DFT results

elementary step SiH₂Cl₂* → SiHCl₂* + H* on the Co/Si-terminated CoSi(100) surface precovered by 3.2 Me-amd nm⁻², 1.56 nm² cell, Me-amd: N,N'-dimethylacetamidinate
functional: rev-vdW-DF2
remark: this method missed its lab check on clean surfaces' barriers; the layer has a lower arrangement that the search missed; any barrier to entering the layer is left out; only an estimate, as no saddle converged; the top lies below the separated reactants or products
E_a,app (from the gas-phase reactant): -0.49 eV